DFT results

| Crystal | Space group | Case | measured | Theory | Remark | Formation energy [eV per atom] |
|---|---|---|---|---|---|---|
| B-type La2O3 | C2/m | - | La2O3 (P-3m1): formation enthalpy -1794.1 kJ/mol (298 K) | DFT-PBE | - | -3.44 |
| B3Ta3N8 | P-6 | - | - | PET-OMAD-S (machine-learned potential) | - | -0.68 |
| Cd4S2TeSe | Amm2 | - | - | SevenNet-0 (machine-learned potential) | - | -0.57 |
| In3Mg | Pm-3m | - | - | DFT-PBE | - | -0.05 |
| ordered NbAs0.25P0.75 | Fdd2 | - | - | DFT-PBE | - | -0.93 |
| ZrTi7N8 | C2/m | - | - | DFT-PBEsol | - | -1.94 |
| AgNa7O4 | R-3m | - | - | WC | - | -0.99 |
| GeSiO4 | I41md | - | - | BLYP | doubtful: it includes the strain energy of another functional's geometry | -1.95 |
| FeCr2AuO4 | C2/m | - | - | DFT-PBE | - | -1.27 |
| AgSbSe2 | R-3m | - | AgSbSe2 (Fm-3m): formation enthalpy -91 kJ/mol, or -0.236 eV/atom (298 K, EMF) | DFT-PBEsol | - | -0.18 |
| TaVC2 | P3m1 | - | - | PET-OMat-S (machine-learned potential) | - | -0.04 |
| YGaP2 | P3m1 | - | - | PET-MAD-S 1.6+D3(BJ) (machine-learned potential) | - | -0.73 |
| 2H-carborundum | P63mc | wurtzite input cell | SiC (phase not stated): formation enthalpy -65.3 kJ/mol (298 K) | DFT-PBEsol | - | -0.27 |
| RuNiGeSi | Pmn21 | - | - | vdW-DF2 | doubtful: it includes the strain energy of another functional's geometry | -0.02 |
| Zn2YbSb2 | P-3m1 | - | - | DFT-PBEsol | - | -0.45 |
| YSc3Sb4 | R-3m | - | - | DFT-PBEsol | - | -1.03 |
| CrZrSr2O6 | P4/mmm | - | - | DFT-PBEsol | - | -2.89 |
| LaIrSi3 | I4mm | - | - | SCAN | doubtful: it includes the strain energy of another functional's geometry | -0.92 |
| Ag7LiO4 | C2/m | - | - | AM05 | doubtful: it includes the strain energy of another functional's geometry | -0.23 |
| In2GaAlN4 | P3m1 | - | - | PET-MAD-S 1.6 (machine-learned potential) | - | -0.54 |
| HfTi2BaO6 | R32 | - | - | DFT-PBE | - | -2.88 |
| Ge2Mn2O5 | P-3m1 | - | - | DFT (LDA) | doubtful: it includes the strain energy of another functional's geometry | -1.36 |
| Al3Ga2Y3N8 | Cm | - | - | PET-OMAD-S (machine-learned potential) | - | -1.07 |
| SbNbO4 | I-4m2 | - | - | DFT-PBEsol | - | -2.01 |
| Sn2Au3In2 | C2/m | - | - | PET-OMat-S (machine-learned potential) | doubtful: it relaxed to a cell whose proportions differ from the given one's by over 8% | -0.15 |
| BaSrTi2O6 (BST 50/50) | P4/mmm | - | - | DFT-PBE | - | -3.11 |
| GaScO3 | C2/m | - | - | DFT-PBEsol | - | -2.72 |
| VCdCuO4 | Cmcm | - | - | PBE+U | - | -1.74 |
| VSbO2Se2 | Cmmm | - | - | DFT-PBE | doubtful: it includes the strain energy of another functional's geometry | -0.90 |
| Mg3CdSeTe3 | Pmm2 | - | - | DFT-PBEsol | - | -0.77 |
| collapsed tetragonal calcium iron arsenide | - | - | - | MACE-MPA-0 (machine-learned potential) | - | -0.53 |
| ordered AlP0.5As0.5 | Ima2 | - | - | DFT-PBE | doubtful: it includes the strain energy of another functional's geometry | -0.56 |